Simulation summary

## Pb$_{4}$SnSe$_{4}$Te (Cm, monoclinic), neutral Se on the Pb site (Se$_{\mathrm{Pb}}$) (site 3 of 4), calculated in a cell of 30 atoms
optB86b-vdW results
remark: doubtful
net magnetic moment of the simulation cell (spin only): 0.370 Bohr magnetons
largest local spin magnetic moment μ$_{spin}$: 0.093 Bohr magnetons

## Ag$_{2}$MoBr$_{6}$ (silver molybdenum bromide) (R$\bar{3}$, rhombohedral), 2D form, 2-layer
DFT-HSE06 results
remark: doubtful
calculated band gap E$_{g}$: 0.34 eV